With r2SCAN+rVV10, we obtain for Cs2NiVI6 (#225) a computed energy band gap of 0.1 eV.
Calculations on W3NiP2 (#11) with r2SCAN yield a volume of 13 Å³ per atom.
Calculations on V7Pt (#200) with r2SCAN yield a crystallographic density D_x of 8.46 g/cc, a cohesion energy of 5.07 eV/atom and a D(E_F) of 1.18 per eV per atom.
Calculations on TlAg5CdSe4 (#8) with r2SCAN+rVV10 yield a heat of formation of -0.2 eV/atom.
Calculations on In3Si2H2S3 (P21/m) with r2SCAN+rVV10 yield a computed E_g (direct) of 0.90 eV.
With r2SCAN, we obtain for Mo2Si3As (#99) a heat of formation of -0.3 eV/atom.
With r2SCAN, we obtain for NiPtZn2 (#139) a volume of 13 Å³ per atom.
With r2SCAN, we obtain for Na2Sr2Hg (#129) a crystallographic density D_x of 3.64 g/cc, a formation energy with respect to competing phases of 1 meV atom⁻¹, a cohesion energy of 1.49 eV/atom and a D(E_F) of 0.65 per eV per atom.
With r2SCAN, we obtain for full-Heusler Ru2MnGe a heat of formation of -0.4 eV/atom.
Calculations on zinc imide (ZnNH) (#29) with r2SCAN yield an electron effective mass m* of 0.21 m_0.
Calculations on Rb2SbCl2F3 (#36) with r2SCAN yield a net magnetic moment μ of 0.0 μB per atom.
With PBEsol, we obtain for lithium borohydride (LiBH4) (#36) a volume of 8 Å³ per atom.